Simulation summary

Compound; Symmetry; Case; Theory; Remark; Result
Hdmpd adsorbed on Ru(10-11); -; Hdmpd: 2,4-dimethyl-1,3-pentadiene; optB88-vdW//rev-vdW-DF2; the same calculation in rev-vdW-DF2 missed its lab check on binding energies; "harmonic free energy of adsorption at 10 Pa and 200 °C -1.23 eV; harmonic free energy of adsorption at 10 Pa and 300 °C -0.92 eV; harmonic free energy of adsorption at 10 Pa and 400 °C -0.61 eV"
ordered In₀.₁₂₅Al₀.₈₇₅N; Cm; calcium-for-indium substitution (Ca_In), chemically ordered alloy; DD-RSH-CAM; "a lower state may be missing; this method missed its lab check on levels"; photoluminescence linewidth at room temperature for recombination of a conduction-band electron with the defect in charge state 0 0.61 eV
loss of one H atom from adsorbed HCOO to the Rh(111) surface, leaving CO₂* and H*, at a fluorine precoverage of 11.9 atoms per nm²; -; slab area 1.01 × 10⁻¹⁴ cm² per cell; optB88-vdW//rev-vdW-DF2; "the same calculation in rev-vdW-DF2 missed its lab check on clean surfaces' barriers; the barrier may be too high, as the path starts above the reactants' lowest state; the saddle is mainly another motion than the bond's breaking; it binds differently on the clean surface"; ΔETS relative to the clean surface (gas-phase reference for both) 1.21 eV
bare Mo(110) surface; -; ordered monolayer of the thiol C11H22S (R-SH → RS* + ½ H2, R = undec-10-enyl), 4.77 × 10¹⁴ molecules/cm², 1 per cell; BEEF-vdW on rev-vdW-DF2 geometries; "this kind of calculation missed its lab check; such changes were mostly too negative"; work function shift relative to the uncoated surface -1.53 eV